Compound	Space group	System	Method	Work function [eV]
(21-30) D019 Fe3Sn surface	-	-	r²SCAN	4.27
(0 0 1) Ru2TlAs2 surface	I4/mmm, tetragonal	-	r²SCAN	3.88
(0001) InMo3O6 surface	P6322, hexagonal	-	r²SCAN	2.90
(2 1 1) WPd12 surface	Im-3, cubic	-	r²SCAN	4.70
(10-10) D019 La3Al surface	-	-	r²SCAN	2.81
Sr3NTe	Pm-3m	(110) surface	GGA-PBEsol	2.70
(01-18) CdSn2As2 surface	R-3m, rhombohedral	-	r2SCAN+rVV10	4.33
(11-20) TaCo3 surface	P63/mmc, hexagonal	-	r²SCAN	4.52
(1 1 0) Sc2AgZn surface	Fm-3m, cubic	-	r²SCAN	3.78
La2TbAu2As4	C2/m	(11-3) surface	LDA	4.27
(01-12) Ca3Ag2Al7 surface	R-3m, rhombohedral	-	r²SCAN	3.59
(1 0 -4) AcRhSi3 surface	C2/m, monoclinic	-	r²SCAN	3.69
(1 0 0) LuSc2WRu4 surface	P4/mmm, tetragonal	-	r²SCAN	3.00
LaSi2 (lanthanum disilicide)	P4332, cubic	(1 1 0)-oriented surface	r²SCAN	4.02
(1 0 2) RhPtGe4 surface	P4/mmm, tetragonal	-	r²SCAN	4.66
ScVRu2	Fm-3m	(331) surface	r²SCAN	3.82
(1 1 1) L12 NiPt3 surface	-	-	r²SCAN	5.28
Hf2Cd2N	P-3m1	(0001) surface	r²SCAN	4.42
(0001) Hf2CI2 surface	P-3m1, trigonal	-	r2SCAN+rVV10	3.47
Pd13Si2	P-1	(212) surface	r²SCAN	5.00
(1 3 1) CrTi2N3 surface	C2/m, monoclinic	-	r²SCAN	3.28
(0 0 1) RuAl2 surface	I4/mmm, tetragonal	-	r²SCAN	2.90
(4 2 -3) Li9RhPt6Al20 surface	C2/m, monoclinic	-	r2SCAN+rVV10	3.77
(1 1 2) La4Ru surface	I41/amd, tetragonal	-	r²SCAN	2.48
(0 1 0) ErLuNi surface	Pnma, orthorhombic	spin polarisation off	r²SCAN	3.21
Zr2C	P-3m1	(01-13) surface	r2SCAN+rVV10	3.38
(0001) Rh2Pt3Bi2Sb4 surface	P-3m1, trigonal	-	r2SCAN+D3	4.24
MnSb2O6 (manganese antimonate)	P42/mnm, tetragonal	(1 1 0)-oriented surface	r²SCAN	6.00
(0 0 1) YAg2Ga surface	Pmma, orthorhombic	-	r²SCAN	4.04
(11-20) Co3Ga surface	P63/mmc, hexagonal	-	r²SCAN	4.53
Hf2ZrGe3	Pnma	(110) surface	r²SCAN	4.42
(0 2 1) Pt3InSn5 surface	C2/m, monoclinic	-	r²SCAN	4.39